Calculated properties

| Formula | Symmetry | Case | Functional | Result |
|---|---|---|---|---|
| m-hafnium oxide | - | Cu–Zr defect pair (Cu(i)–Zr(Hf)), charge +2, spin 1/2, about C1 symmetry, nucleus: O with 1 Cu at 1.91 Å, 2 Hf at 2.15 to 2.18 Å and 1 Zr at 2.23 Å, 1.91 Å from the atom with the most spin | PBEsol on HSE06 geometries | a_iso(¹⁷O) -34.2 MHz; anisotropic ¹⁷O hyperfine coupling constant b (A∥ = a + 2b) -18.6 MHz; N↑ − N↓ in the atom's Voronoi cell 0.112 electrons |
| α-alumina | R-3c | Zn–C defect pair (Zn(Al)–C(O)), charge -1, spin 1, about C1 symmetry, nucleus: O with 4 Al at 1.84 to 1.97 Å, 2.71 Å from the atom with the most spin | DD-PBE0 on HSE06 geometries | a_iso(¹⁷O) -13.8 MHz; anisotropic ¹⁷O hyperfine coupling constant b (A∥ = a + 2b) -3.14 MHz; oxygen-17 quadrupole coupling constant (QCC) 2.16 MHz; N↑ − N↓ in the atom's Voronoi cell 0.040 electrons |